Compound	Symmetry	Method	Calculated band gap [eV]
barium gallate	#182	HSE06	4.80
ordered Sr0.5Ca0.5O	#141	PBE0	5.73